Task: estimate the GGA-PBEsol result for ordered InGa0.5Al0.5S3 [C2/c, #15].
Answer: bulk modulus K 32 GPa

Q: What does SevenNet-0 (machine-learned potential) give for MgCoNi2N (magnesium cobalt nickel nitride) [P4/mmm, #123]?
A: The bulk modulus K is 125 GPa.

Task: estimate the GGA-PBEsol result for CaMg5As4 (calcium magnesium arsenide) [P-3m1, #164].
Answer: bulk modulus K 55 GPa

Q: What does GGA-PBEsol give for the Ni-Cu compound Ni3Cu7 [C2/m, #12]?
A: The bulk modulus K is 188 GPa.